Computed values

With RPBE, we obtain for MgSiNSb [P3m1] an elastic constant C33 of 95.34 GPa and an elastic constant C44 of 15.19 GPa.

With PW91, we obtain for breithauptite (NiSb) a density of states within about 0.2 eV of the Fermi level of 0.539 states/eV per atom and a mean Fermi velocity of 5.929 10⁵ m/s.

Calculations on the barium titanium tin oxide Ba2TiSnO6 [No. 123] with LAK (remark: doubtful) yield a hole mass (harmonic mean over directions) of 1.494 m_e.

With SevenNet-l3i5 (machine-learned potential), we obtain for Al3NSb2 [I-4m2] (remark: doubtful: it relaxed to a cell whose proportions differ from the given one's by over 8%) an elastic constant C44 of 22.69 GPa, a Poisson's ratio (Hill average) of 0.391, a longitudinal speed of sound in a polycrystal of 4.403 km/s, a transverse speed of sound in a polycrystal of 1.866 km/s and an elastic Debye temperature of 226.3 K.